Computed values

Sc4As3S in No. 65
functional: SevenNet-l3i5 (machine-learned potential)
VRH shear modulus G: 38.48 GPa
Hill Young's modulus E_H: 99.58 GPa
Poisson's ratio (Hill): 0.294
speed of sound (longitudinal, polycrystalline): 5.420 km/s
polycrystalline shear wave velocity: 2.929 km/s
elastic Debye temperature θ_D: 357.3 K